- interstitial O2 molecule in amorphous In-Ga-Zn oxide (In:Ga:Zn = 1:3:2), averaged over void-adjacent sites: DFT-r2SCAN (remark: a learned potential made the glass; not checked against measurements, and a related check on crystals missed) E_CBM - E(0/2-) 0.50 eV, E_CBM - E(0/-) 0.51 eV, E_CBM - E(-/2-) 0.49 eV
- aqueous-phase scission of the Si-O linkage by F⁻ in the Si(CH3)2F-OSiH3 cluster representing a low-κ organosilicate dielectric, 3 added explicit waters, c(etchant) = 1 mol/L, along the associative path: ωB97M-V/C-PCM//B3LYP-D4 (remark: this method missed its lab check) largest free energy barrier at 25 °C measured from the reactants or any preceding minimum 71.5 kJ mol⁻¹, per-bond log10 TST rate (rate in s⁻¹) for 1 M etchant at T = 25 °C 0.3
- clean CoSi2(111) surface with Si–Co–Si trilayer termination, surface Co atom (bonded to 7 Si, and to C of the adsorbate; 0.5 Å below the adsorbate-free surface's top heavy atom) beside reacted hexafluorobutadiene (split into C4F5 (on Co and Si) and F (on Si)), areal coverage of 0.91 per square nanometer: RPBE ΔSCF on r²SCAN+rVV10 geometries (remark: its lab check passed, but had no case like this; its calibration, in a metal, may not carry over; other products may be lower) Co 2p3/2 binding energy (referenced to the Fermi level, calibrated to one measured line) 778.69 eV
- interstitial Cl in non-crystalline In-Ga oxide of metal ratio In:Ga = 1:5, at a site where it rests at charge -1 as a chloride ion, with Cl bonded to Ga at 2.43 Å, Fermi level at the conduction band minimum, against ½Cl2: DFT-r2SCAN (remark: a learned potential made the glass; not checked against measurements; one site in one model) formation energy in charge state -1 -1.60 eV
- Si(111) terminated with one H per outermost Si atom, etch step (*Si)GeBr3 + H(g) → *Si• + GeHBr3(g) (H• breaking the last Ge-Si back bond, from the Ge side), 1.15 nm^2 surface supercell: HSE06-D3(BJ)//r²SCAN+rVV10 (remark: this method missed its lab check on barriers; its electronic state is in doubt; semilocal DFT tends to lower or remove radicals' barriers; the saddle covers only a later part of the step) activation barrier relative to the initial state 0.03 eV, E_a,overall (largest rise from any state to a later one, incl. desorption) 0.59 eV
- polar Pca2₁ Hf0.5Zr0.5O2 containing Ba on 3.12% of cation sites together with compensating O-site vacancies on 1.56% of O sites, zero external stress, random alloy modelled by one Zr16Hf15BaO63 SQS: r²SCAN+rVV10 mean static dielectric constant at fixed strain 23.3, ε_a at fixed strain (static, long axis) 20.6, static dielectric constant along b at fixed strain 24.4, static dielectric tensor component ε_33 at fixed strain, with 3 along the polar axis c 25.0
- gas-phase dissociative ionization e⁻ + Al(EtCp)Me2 → Al(EtCp)Me + CH3⁺ + 2 e⁻: ωB97M-V//ωB97X-D3(BJ) (remark: not checked against measurements) thermochemical threshold at 0 K 13.14 eV
- loss of the cyclic CH2CHCHCHCHCH ligand from adsorbed Ir(cyclo-CH2CHCHCHCHCH) to the Ir(111) surface, leaving Ir*: rev-vdW-DF2 (remark: this method puts whole depositions too far uphill) energy of reaction with all species adsorbed separately 0.10 eV
- zb-Al0.67Sc0.33N supercell with Be substituted at 6.25% of the cation positions and 2.08% of the N positions emptied to compensate, zero external stress, random alloy modelled by one Al29Sc16Be3N47 SQS: DFT (LDA) (remark: not checked against measurements) lattice constant a 4.471 Å
- amorphous InGaZnO_x (In/Ga/Zn molar ratio 1/4/1), O atom (bonded to 3 Ga; 3.44 Å from the defect) at an O vacancy (charge +2; the missing O was bonded to 1 In and 2 Ga; nearest metals Ga at 1.7 Å, Ga at 2.1 Å, In at 2.8 Å, Zn at 3.0 Å and Ga at 3.4 Å): DFT-r2SCAN (remark: not checked against measurements; a learned potential made the glass; without the cell's charged background, about 0.2 eV higher per unit of positive charge; with the core hole its sign may differ) O 1s binding energy shift in the initial-state approximation, relative to the O mean in the pristine film 0.86 eV, defect-induced initial-state shift in the O 1s binding energy of the same atom -0.08 eV
- amorphous HfO2 with 6.7 OH per nm², Hf atom (bonded to 4 O, and to 3 O of the surface) of intact adsorbed Hf(OMe)4, coverage 0.84 per nm²: PBEsol ΔSCF on r²SCAN+rVV10 geometries (remark: not checked against measurements; one small patch, and a learned potential made the glass; less sure for a transition metal in a compound) core-level Hf 4f7/2 binding-energy shift (relative to Hf bonded to 4 O in gaseous Hf(OMe)4) -0.33 eV
- gaseous WCl5(OMe2), name: pentachloro(dimethyl ether)tungsten: binary-encounter-Bethe (BEB) theory on Hartree-Fock orbitals with an ωB97M-V threshold (remark: not checked against measurements; its ionization threshold is unsure; Hartree-Fock's electronic state may differ from DFT's) σ_ion (total, electron impact, 10 eV) 0.130 Å², σ_ion (total, electron impact, 12 eV) 0.360 Å², σ_ion (total, electron impact, 15 eV) 2.60 Å², σ_ion (total, electron impact, 20 eV) 8.44 Å², σ_ion (total, electron impact, 30 eV) 16.9 Å², σ_ion (total, electron impact, 50 eV) 24.1 Å²
- TaN(001)/a-HfO2/TaN(001) stack with 4.8 additional O atoms per nm², interface index 1: DFT-r2SCAN (remark: one small model of the interface; the same calculation in HSE06 failed its lab check) electron injection barrier from the gate Fermi level into the oxide conduction band 1.32 eV
- isolated system of one neutral fluorine atom and one neutral krypton atom, most stable electronic state found, E = 0 for the dissociated atoms: scalar-relativistic LDA (remark: not checked against measurements) interaction energy at a separation of 0.45 Å 906.7 eV, interaction energy at a separation of 0.5 Å 673.6 eV, interaction energy at a separation of 0.6 Å 392.5 eV, interaction energy at a separation of 0.7 Å 232.0 eV, interaction energy at a separation of 0.8 Å 135.5 eV, interaction energy at a separation of 0.9 Å 79.30 eV
- gas-phase reaction Sb(OEt)3 + H2O → Sb(OH)(OEt)2 + EtOH: transition-state theory on ωB97M-V//PBE0-D3(BJ) (remark: not checked against measurements; the barrier from the reactants' complex may be much higher) log10(k′/s⁻¹), with k′ the pseudo-first-order rate constant at 100 Pa co-reactant and 200 °C -3.1, log10(k′/s⁻¹), with k′ the pseudo-first-order rate constant at 100 Pa co-reactant and 300 °C -2.2, log10(k′/s⁻¹), with k′ the pseudo-first-order rate constant at 100 Pa co-reactant and 400 °C -1.6
- gas-phase dissociative electron attachment e⁻ + MoCl3(OiPr) → MoCl3⁻ + OiPr: ωB97M-V//ωB97X-D3(BJ) (remark: not checked against measurements) thermochemical threshold at 0 K 0.82 eV